DFT results

intermetallic YV₂Al₄ [I4/mmm], on the lattice of YNb2Al4; DFT-PBEsol; density of states within about 0.2 eV of the Fermi energy 0.635 states/eV per atom
LuNi2Si2 [I4/mmm], +1% uniaxial strain along [100]; hybrid DFT (HSE06); volume per atom 14.4 Å³/atom
La2LuAlS6 [R3]; MACE-MPA-0 (machine-learned potential); elastic modulus C44 29.73 GPa; ν_VRH 0.320; longitudinal sound velocity v_l (polycrystalline) 4.449 km/s; polycrystalline shear wave velocity 2.291 km/s; elastic Debye temperature θ_D 267.0 K
hexagonal diamond silicon, +1% uniaxial strain along [0001]; HSE12; lowest Γ-point phonon frequency excluding acoustic modes (imaginary reported as negative) 115.8 1/cm